With PET-MAD-S 1.6+D3(BJ) (machine-learned potential), we obtain for MgPbHg$_{2}$Te$_{4}$ (space group I$\bar{4}$2m) an elastic stiffness coefficient c$_{44}$ of 2.74 GPa, a Poisson's ratio (Voigt–Reuss–Hill average) of 0.449, a longitudinal sound speed in the polycrystalline material of 2.541 km s⁻¹, a transverse elastic wave velocity in the polycrystal of 0.776 km s⁻¹ and an elastic-constant Debye temperature T$_{D}$ of 78.77 K.